Crystal, Symmetry, Theory, Reciprocal of the direction-averaged inverse hole effective mass [m_e]
Ca2CuO2Br, R-3m, LDA+U, 3.903